Computed values

hexagonal molybdenum ditelluride in P-6m2 | r2SCAN+rVV10 | me* (∥ ab): 0.65 m0 | electron mass parallel to the c-axis: 0.90 m0
tetragonal NaLiCu2I4 in I-42m | r2SCAN+rVV10 | me* (∥ ab): 0.26 m0 | electron mass parallel to the c-axis: 0.29 m0
trigonal Sr3OS2 in P-3m1 | r²SCAN | me* (∥ ab): 0.45 m0 | electron mass parallel to the c-axis: 0.48 m0
monoclinic CuNBr in P2_1/c | r2SCAN+rVV10 | electron mass parallel to the c-axis: 0.63 m0 | effective mass of electrons along the crystallographic b axis: 0.85 m0 | electron effective mass me* along the a direction: 12 m0
rhombohedral InGeSe in R-3m | r2SCAN+rVV10 | me* (∥ ab): 0.075 m0 | electron mass parallel to the c-axis: 0.060 m0
rhombohedral LaZnPO in R-3m | r²SCAN | me* (∥ ab): 0.23 m0 | electron mass parallel to the c-axis: 3.5 m0
monoclinic CsK2ZrCl8 in P2/m | r2SCAN+rVV10 | electron effective mass me* along the a direction: 0.070 m0
monoclinic Cu2MgV2O8 in P2_1/c | r²SCAN | me* at 17° from [10−1]: 18 m0 | effective mass of electrons along the crystallographic b axis: 21 m0
monoclinic Tl3Ba2PaO6 in C2/m | r²SCAN | effective mass of electrons at an angle of 10° to the crystallographic a axis: 0.32 m0 | me* at 10° from the ab-plane normal: 1.1 m0 | effective mass of electrons along the crystallographic b axis: 1.5 m0
triclinic MgMnSiO5 in P-1 | r2SCAN+U | electron effective mass at 16° from the c axis: 6.3 m0 | effective mass of electrons at an angle of 7° to the crystallographic a axis: 9.9 m0 | electron effective mass at 11° from the normal to the ac plane: 15 m0
orthorhombic strontium tellurite in Pnma | r²SCAN | effective mass of electrons along the crystallographic b axis: 1.0 m0 | electron effective mass me* along the a direction: 1.3 m0 | electron mass parallel to the c-axis: 7.6 m0
monoclinic Sr2BiCuO6 in C2/m | r²SCAN | effective mass of electrons along the crystallographic b axis: 2.3 m0 | electron effective mass at 3° from the c axis: 5.6 m0 | electron effective mass m* along a direction tilted 3° from the reciprocal axis a*: 12 m0
tetragonal Cs2SrEuSb2 in P-4m2 | r2SCAN+rVV10 | me* (∥ ab): 0.42 m0 | electron mass parallel to the c-axis: 0.48 m0
monoclinic BaMnF5 in C2/c | r2SCAN+U | effective mass of electrons along the crystallographic b axis: 5.0 m0
orthorhombic Cs2Li2RhO4 in Immm | r²SCAN | electron mass parallel to the c-axis: 12 m0 | electron effective mass me* along the a direction: 14 m0 | effective mass of electrons along the crystallographic b axis: 42 m0
monoclinic Na2TcF7 in C2/c | r²SCAN | effective mass of electrons along the crystallographic b axis: 48 m0
orthorhombic Fe2WO6 in Pbcn | r2SCAN+U | electron effective mass me* along the a direction: 3.0 m0 | electron mass parallel to the c-axis: 3.6 m0
orthorhombic CsSrRhF6 in Imma | r²SCAN | electron effective mass me* along the a direction: 0.84 m0 | electron mass parallel to the c-axis: 6.7 m0 | effective mass of electrons along the crystallographic b axis: 10 m0
monoclinic WO(PO4) in C2/c | r2SCAN+U | electron mass parallel to the c-axis: 0.60 m0 | electron effective mass perpendicular to the bc plane: 1.2 m0 | effective mass of electrons along the crystallographic b axis: 13 m0
tetragonal CsRbCa2Bi2 in P4mm | r2SCAN+rVV10 | me* (∥ ab): 0.18 m0 | electron mass parallel to the c-axis: 0.23 m0
tetragonal SrCaMnO4 in I4mm | r2SCAN+U | me* (∥ ab): 0.29 m0
triclinic C18H26CuN4O8S2 in P-1 | r2SCAN+rVV10 | effective mass of electrons along the crystallographic b axis: 14 m0
triclinic V4O5F7 in P1 | r2SCAN+U | effective mass of electrons at an angle of 3° to the crystallographic a axis: 0.99 m0 | me* at 28° from [01−1]: 2.2 m0
tetragonal Sr2ScO3F in P4/nmm | r²SCAN | me* (∥ ab): 0.47 m0 | electron mass parallel to the c-axis: 0.60 m0
MgP2 in P21/c | r²SCAN | electron effective mass at 2° from the c axis: 0.23 m0 | electron effective mass m* along a direction tilted 2° from the reciprocal axis a*: 0.76 m0 | effective mass of electrons along the crystallographic b axis: 0.79 m0
monoclinic Li2BiNpSe4 in P2/m | r²SCAN | effective mass of electrons along the crystallographic b axis: 0.20 m0 | electron effective mass at 3° from the c axis: 0.41 m0 | electron effective mass m* along a direction tilted 3° from the reciprocal axis a*: 1.3 m0
tetragonal AgCmSe2 in P-42_1m | r2SCAN+rVV10 | me* (∥ ab): 0.34 m0 | electron mass parallel to the c-axis: 0.31 m0
monoclinic RbCaCdBr5 in C2/c | r2SCAN+rVV10 | me* at 15° from [10−1]: 0.49 m0 | conduction-band effective mass normal to that direction: 0.42 m0
orthorhombic Mg2SiTe4 in Pnma | r2SCAN+rVV10 | effective mass of electrons along the crystallographic b axis: 0.31 m0 | electron effective mass me* along the a direction: 0.37 m0 | electron mass parallel to the c-axis: 1.6 m0
tetragonal AgCuGa2Se4 in I-4 | r²SCAN | me* (∥ ab): 0.099 m0 | electron mass parallel to the c-axis: 0.088 m0
tetragonal RbIn(PO4)(OH) in P4_32_12 | r²SCAN | me* (∥ ab): 0.47 m0 | electron mass parallel to the c-axis: 0.44 m0
NaHgRhF6 in P-31c | r²SCAN | me* (∥ ab): 1.9 m0 | electron mass parallel to the c-axis: 0.97 m0